DFT results

| crystal | symmetry | case | theory | E_vac − E_F [eV] |
|---|---|---|---|---|
| Ni3S2 | R32 | (0001) surface, 7.0 Å film | LDA | 5.61 |